Calculated properties

When Al8LuMn4 (space group I4/mmm, no. 139) (+3.6% shear strain between [110] and [001]) is calculated with WC, the density of states N(E) averaged over approximately EF ± 0.4 eV is 0.659 states/eV per atom.

When CrNbHfN3 (space group P3m1) is calculated with DFT-r2SCAN (remark: not the ground state), the density of states N(E) averaged over approximately EF ± 0.4 eV is 0.320 states/eV per atom and the max. atomic spin moment ms is 2.545 μ_B.

We ran r2SCAN+rVV10 on Zr2Ti2Hf3Si5 (space group C2) (at 4.5 GPa) and found that its density of states N(E) averaged over approximately EF ± 0.4 eV is 0.609 states/eV per atom.

When Al3C5Hf3 (space group P63/mmc, no. 194) (-0.5% biaxial strain in the (0001) plane) is calculated with DFT-PBE, the density of states N(E) averaged over approximately EF ± 0.4 eV is 0.083 states/eV per atom, the strain energy is 0.951 meV/atom and the average in-plane stress (tensile positive) is -2.580 GPa.

When MnS2 (space group Pa-3) (spins alternating (001) planes) is calculated with DFT-PBEsol, the density of states N(E) averaged over approximately EF ± 0.4 eV is 0.700 states/eV per atom, the max. atomic spin moment ms is 1.223 μ_B and the energy relative to the FM-initialized state is 11.21 meV per Mn atom. As measured, MnS2 (pyrite, Pa-3) has an ordered moment of 5 μB (for Mn).

When Co6Ge5SiTi (space group P6mm, no. 183) (-0.75% uniaxial strain along [0001]) is calculated with DFT-PBEsol, the density of states N(E) averaged over approximately EF ± 0.4 eV is 0.743 states/eV per atom, the spin polarisation near the Fermi level is -0.22 %, the max. atomic spin moment ms is 0.062 μ_B, the strain energy is 0.862 meV/atom and the longitudinal stress in uniaxial tension (+) or compression (−) is -2.761 GPa.

We ran DFT-r2SCAN on In6Al2N7As (space group Cm) and found that its density of states N(E) averaged over approximately EF ± 0.4 eV is 0.052 states/eV per atom.

When Ti3V2Ge3 (space group P63/mcm) (+0.8% uniaxial strain along [0001]) is calculated with DFT-r2SCAN, the density of states N(E) averaged over approximately EF ± 0.4 eV is 0.678 states/eV per atom, the strain energy is 0.944 meV/atom and the longitudinal stress in uniaxial tension (+) or compression (−) is 2.663 GPa.

When Co3O6PdPt2 (space group C2/m, no. 12) (at 16 GPa) is calculated with r2SCAN+rVV10, the density of states N(E) averaged over approximately EF ± 0.4 eV is 0.177 states/eV per atom.

When Mn3NPt (space group R-3m, no. 166) (+3% biaxial strain in the (10-10) plane, other dimensions held) is calculated with DFT-PBEsol, the density of states N(E) averaged over approximately EF ± 0.4 eV is 1.166 states/eV per atom, the max. atomic spin moment ms is 2.598 μ_B and the average in-plane stress (tensile positive) is 10.26 GPa.

We ran DFT (LDA) on MoSe4Sn (space group P21/m, no. 11) (+1.5% shear strain between [010] and [100]) and found that its density of states N(E) averaged over approximately EF ± 0.4 eV is 0.352 states/eV per atom, its strain energy is 0.698 meV/atom and its shear stress is 0.649 GPa.

We ran DFT-r2SCAN on N7Ti4V2Zr (space group R3m, no. 160) (+2% biaxial strain in the (0001) plane) and found that its density of states N(E) averaged over approximately EF ± 0.4 eV is 0.557 states/eV per atom.

We ran DFT-PBEsol on Sr3Co2O5Cl2 (space group I4/mmm) (-1% biaxial strain in the (001) plane) and found that its density of states N(E) averaged over approximately EF ± 0.4 eV is 0.551 states/eV per atom, its spin polarisation near the Fermi level is -66.43 %, its strain energy is 1.799 meV/atom and its average in-plane stress (tensile positive) is -1.900 GPa.

We ran DFT-PBEsol on Ge4O8SiW (space group P2/m, no. 10) and found that its density of states N(E) averaged over approximately EF ± 0.4 eV is 0.177 states/eV per atom.

When PtS2Se2V (space group P-3m1, no. 164) is calculated with vdW-DF-cx, the density of states N(E) averaged over approximately EF ± 0.4 eV is 0.466 states/eV per atom, the spin polarisation near the Fermi level is 68.23 % and the max. atomic spin moment ms is 1.278 μ_B.

When C2N2Nb3Ti (space group P3m1, no. 156) (+1% biaxial strain in the (0001) plane) is calculated with rSCAN, the density of states N(E) averaged over approximately EF ± 0.4 eV is 0.490 states/eV per atom.

We ran DFT-PBEsol on HfN3TiZr (space group P3m1, no. 156) (-1.6% biaxial strain in the (0001) plane) and found that its density of states N(E) averaged over approximately EF ± 0.4 eV is 0.333 states/eV per atom, its strain energy is 8.958 meV/atom and its average in-plane stress (tensile positive) is -8.249 GPa.

When palladium(II) selenide (PdSe) (space group P42/m, no. 84) is calculated with DFT-r2SCAN, the density of states N(E) averaged over approximately EF ± 0.4 eV is 0.144 states/eV per atom.

When TaV4WC6 (space group P-6) (+1.6% biaxial strain in the (0001) plane, other dimensions held) is calculated with r2SCAN+rVV10, the density of states N(E) averaged over approximately EF ± 0.4 eV is 0.851 states/eV per atom.

When Ag7Au2Sn3 (space group Amm2, no. 38) (+3.6% shear strain between [010] and [100]) is calculated with DFT-PBEsol (remark: doubtful), the density of states N(E) averaged over approximately EF ± 0.4 eV is 0.282 states/eV per atom.

We ran DFT (LDA) on Mo2Ni3P (space group P63/mmc, no. 194) (-1.5% biaxial strain in the (10-10) plane) and found that its density of states N(E) averaged over approximately EF ± 0.4 eV is 0.825 states/eV per atom.

We ran RPBE on thiospinel tricobalt tetrasulfide and found that its density of states N(E) averaged over approximately EF ± 0.4 eV is 0.665 states/eV per atom.

When BiIPSb (space group P3m1, no. 156) is calculated with PBE+D3(BJ), the density of states N(E) averaged over approximately EF ± 0.4 eV is 0.397 states/eV per atom.

We ran DFT-PBE on Co9FeMnPt (space group P3m1, no. 156) (-2% biaxial strain in the (0001) plane) and found that its density of states N(E) averaged over approximately EF ± 0.4 eV is 1.286 states/eV per atom, its spin polarisation near the Fermi level is -40.85 %, its max. atomic spin moment ms is 2.864 μ_B, its strain energy is 12.88 meV/atom and its average in-plane stress (tensile positive) is -9.031 GPa.